First-principles data

At the RPBE//rev-vdW-DF2 level, Rh(100): C2H2* → 2 CH* (remark: not checked against measurements) shows an energy change of the surface reaction, each species adsorbed on its own of -0.48 eV.

According to HSE06-D3(BJ)//r2SCAN+rVV10 with a ωB97M-V cluster correction, the etch step (*Si)SiF3 → *SiF + SiF2(g) (SiF2 leaving; once the site has reacted with 2 HF) on Si(110), with one H on each top Si atom (1.25 nm² cell) (remark: not checked against measurements; may include the relief of strain in an etched pit) has an E(adsorbed products) − E(reactants), before desorption of 0.42 eV.

At the transition-state theory on PBEsol with r2SCAN+rVV10's prefactor level, a single Cu adatom on Al(111) under 1.5% of biaxial compression (remark: not checked against measurements; the prefactor is assumed, and may be tenfold off) shows a single-path rate of place exchange between adatom and surface atom at 25 °C of 750 s⁻¹, a single-path rate of place exchange between adatom and surface atom at 100 °C of 61000 s⁻¹, a single-path rate of place exchange between adatom and surface atom at 250 °C of 9e+06 s⁻¹ and a single-path rate of place exchange between adatom and surface atom at 400 °C of 1.4e+08 s⁻¹.

At the r2SCAN on r2SCAN+rVV10 geometries level, the adsorbed product of the step NMe2* → MeN=CH2* + H* (earlier: NMe2 is adsorbed alone) on clean W(110) (surface coverage 0.88 nm⁻²) (remark: the product may have lower forms) shows a surface work function in the presence of the adsorbate of 4.26 eV.

According to LDA on r2SCAN+rVV10 geometries, a short-circuited metal-ferroelectric-metal capacitor with (001)-oriented Pca21 Hf0.5Zr0.5O2 and RuAl(110) electrodes (thickness 8 cation planes, ordered alloy, CsCl-structured RuAl at the film's in-plane lattice, abrupt single-domain model, polarization from the cubic fluorite reference, 1/2 N per outermost cation added at the top interface, P pointing up, toward the top interface) (remark: not checked against measurements) has a change in conduction band offset at the top electrode relative to the stoichiometric interface of -0.24 eV.

At the PBEsol at r2SCAN's lattice level, a vacancy on the C sublattice paired with P incorporated on the Si sublattice in 4H-carborundum (4H polytype, charge +2, C3v symmetry, local vibrational mode: the only one, mostly of atoms other than the defect's P, in a phonon gap) (remark: its lab check passed, but had no case like this) shows an ω_harm of 707 cm-1.

According to r2SCAN on r2SCAN+rVV10 geometries, an isolated slab of 4 cation layers cleaved from bulk brookite TiO2 parallel to (111) (indices for (a, b, c) = (9.2, 5.4, 5.1) Å, 7 H2O(ads) per 74 Å² on each side) (remark: not checked against measurements; these methods wrongly put other TiO2 phases below rutile) has an E_rel (refs. bulk P42/mnm rutile and free H2O, 0 K) of -161.7 meV per cation and an excess energy of the underlying bulk polymorph over bulk rutile (P42/mnm) of -28.7 meV per cation.

According to HSE06, an Si₂=N• dangling bond with added H near the polar-face Si3N4/Al0.25Ga0.75N interface (amorphous Si3N4 on Al0.25Ga0.75N(000-1) (N face), interface no. 2, 2.6 Å from the interface into the Si3N4) (remark: one site in one model; a lower structure may be missing; a form with H as a separate proton is probably lower; not checked against measurements) has an E_b,H (positive if bound) w.r.t. interstitial H 5.7 Å into amorphous Si3N4 at E_F = E_V(Al0.25Ga0.75N) of -2.54 eV.

At the HSE06//r2SCAN+rVV10 level, a single Ge adatom on the bare wurtzite ZnO(10-10) surface (remark: the same calculation in r2SCAN+rVV10 missed its lab check on barriers; the adatom is metastable, as it's lower once it enters or rearranges the surface) shows a minimum activation energy for surface diffusion by hopping of 0.251 eV and an adatom migration barrier for hopping in the second most favourable direction of 1.480 eV.

At the r2SCAN molecular dynamics level, a lattice As atom given an initial recoil energy in AlAs (aluminium arsenide) (F-43m) (single 14.3 eV recoil event, 4 Al nearest neighbours, 144-atom supercell at 0 K, initial velocity ~3° from [111] and 68° from the vector to one of those neighbours, aimed to miss the Al atom 4.2 Å ahead by 2.1 Å) shows a number of surviving Al vacancies of 0.00, a number of surviving As vacancies of 0.00, a number of surviving interstitials, off-site atoms and antisites of 2, a like-atom replacement count of 1 and a distance between the initial and final positions of the primary knock-on atom (PKA) of 4.1 Å.

At the PBEsol on HSE06 geometries level, S incorporated on the O sublattice paired with Al incorporated on the Si sublattice in low quartz (silicon(IV) oxide) (charge +2, spin 1/2, about C1 symmetry, nucleus: S with 1 O at 1.58 Å and 1 Si at 2.35 Å, part of the defect and with the most spin) shows an atomic spin population (Voronoi partitioning) of 0.667 electrons.

At the r2SCAN ΔSCF on r2SCAN+rVV10 geometries level, a surface Al atom (bonded to 3 N, and to F of the adsorbate; 1.8 Å below the adsorbate-free surface's top heavy atom; one of 2 alike) beside intact adsorbed WF6 on AlN(0001), with three F for every four top Al atoms (coverage 1.00 per nm²) (remark: its lab check passed, but had no case like this; the slab has an unscreened polarization field; the slab's own field lowers the top's lines by roughly 0.55 eV against the substrate's; a bond of the surface opens) shows an Al 2p3/2 chemical shift referenced to the substrate's own Al 2p3/2 line of 0.50 eV and an initial-state contribution to the Al 2p3/2 core-level shift relative to the substrate peak of 0.22 eV.